First-principles data

Calculations on WS3 (P4/ncc) with HSE06+D3 yield a calculated band gap of 1.78 eV.